Calculated properties

According to HSE, CaCu₄P₂ (space group R3̄m) has a density of states within about 0.2 eV of the Fermi energy of 0.114 states/eV per atom.